DFT results

LiMg2Zr2 (I4/mmm, #139) by HSE06 (remark: doubtful: it relaxed to a cell whose proportions differ from the given one's by over 8%) → V/N 20.9 Å³ per atom
AlAsGa2Sb2 (P3m1, #156) by PBEsol → frequency of the lowest Γ-point optical mode (negative values denote imaginary frequencies) 41.72 cm-1, mean κ_lat (T = 300 K) 17.26 W/m·K, lattice thermal conductivity perpendicular to the c axis at 300 K 18.32 W/m·K, lattice contribution to the c-axis thermal conductivity at 300 K 15.14 W/m·K, orientation-averaged phonon thermal conductivity at 300 K for isotopically pure material 17.52 W/m·K
STeTl (P1, #1), (001) in-plane biaxial strain of +0.75% by PBEsol (remark: without LO-TO splitting) → highest optical phonon frequency at Γ 313 cm-1
GaGe3Hf2 (R-3m, #166) by WC → V/N 17.8 Å³ per atom
GaLaNi (P-6m2, #187) by HSE06 → calculated E_gap 0.00 eV
BeOsSi (I4mm, #107) by TM (remark: doubtful) → hole conductivity effective mass (directional harmonic mean) 0.320 mₑ
As2Mg2Zn (P3m1, #156), (0001) in-plane biaxial strain of -2.25% by r²SCAN → V/N 19.3 Å³ per atom
AlGe2O6Ta (Pmm2, #25) by SevenNet-0 (machine-learned potential) → V/N 12.3 Å³ per atom
S3Se3VZr2 (P3m1, #156) by HSE06 → net magnetic moment μ 0.11 μ_B/atom
B-type O3Y2 by SOGGA → calculated minimum direct energy gap 4.151 eV; vs measured: O3Y2 (Ia-3): band gap = 5.6 eV (approximate value)
antiperovskite Mn3NPt by HSE06 (remark: not the ground state) → density of states N(E) averaged over approximately E_F ± 0.2 eV 0.484 states/eV per atom, spin polarisation of the electronic states near the Fermi level -76.23 %, max. atomic spin moment m_s 3.777 μ_B
MgAlNS (P4/mmm) by r²SCAN (remark: without LO-TO splitting) → highest optical phonon frequency at Γ 522 cm-1